First-principles data

optB88-vdW//rev-vdW-DF2 predicts that *MoF6 → *MoF5 + *F on Mo(110) predosed with fluorine to 10.7 atoms nm⁻² (in-plane cell area 1.12 nm²) (remark: the same calculation in rev-vdW-DF2 missed its lab check on clean surfaces' barriers; the layer rearranges into a higher form than its reference, and a lower one may exist; an adsorbed state may be short-lived; it may split as it lands; the layer has a lower arrangement that the search missed; DFT didn't follow the whole path) has an ETS − E(separately adsorbed products) of 1.29 eV.

r²SCAN+rVV10 gives the band of the Hf-O stretch of OH bonded to Hf (the highest in wavenumber of 3 such; one mode per cell) at the reacting site after the step O-Hf(C5H5)(OH)2* + H2O → O-Hf(OH)3* + CpH (earlier: HfCp(NMe2)3 binds at O-H and loses NMe2 as HNMe2, then H2O replaces the grafted group's NMe2 with OH, releasing HNMe2 (twice)) on SiO2(101) (α-cristobalite, 4.9 single silanols/nm²) (in-plane cell area of 1.6 nm²) (remark: the product may have lower forms) a mean bond length ⟨r⟩ of the stretching bonds of 1.909 Å and a Cartesian force constant of the bonded pair projected onto the bond axis of 25.6 eV/Å².

HSE06 ΔSCF on r²SCAN+rVV10 geometries gives a C atom (in C9H24N3Zr; bonded to 3 H and C; one of 3 alike) of the adsorbed product of the step O-H* + Zr(NEtMe)4 → O-Zr(NEtMe)3* + HNEtMe on hydroxyl-covered (0001) face of alpha-Al2O3 bearing 15.3 bridged OH groups per square nanometre (coverage 0.73 × 10¹⁴ cm⁻²) (remark: not checked against measurements; the product may have lower forms) a C 1s CLS referenced to C bonded to 3 H and C in the free Zr(NEtMe)4 molecule of -1.36 eV.

optB88-vdW//rev-vdW-DF2 gives the dissociation of adsorbed CH2CH into adsorbed C2H2 and H on the Co/Si-terminated CoSi2(110) surface (remark: not checked against measurements) a surface reaction energy ΔE, each adsorbate in its own cell of 0.18 eV.